First-principles data

hexagonal PdSrO<sub>3</sub> in P6<sub>3</sub>mc
functional: r²SCAN
ΔE<sub>f</sub>: -1.6 eV/atom

La5Cu2Bi in I4/mcm
functional: r²SCAN
Bader volume averaged over La sites: 28.4 Å³
Bader volume averaged over Cu sites: 27.6 Å³
Bader volume averaged over Bi sites: 43.5 Å³

tetragonal Cr<sub>2</sub>SrP<sub>2</sub> in I4/mmm
functional: r²SCAN
shortest Cr–P bond length: 2.39 Å
shortest Sr–P bond length: 3.26 Å

trigonal La<sub>3</sub>N<sub>2</sub>S in P-3m1
functional: r²SCAN
ħω_p: 3.31 eV
v<sub>F</sub>,rms: 6.24 ×10⁵ m/s
electrical resistivity times electron MFP: 28.3 ×10⁻¹⁶ Ω m²
minimum unscreened plasma frequency: 1.55 eV
ω<sub>p</sub>,max: 3.90 eV
best-axis ρλ: 20.5 ×10⁻¹⁶ Ω m²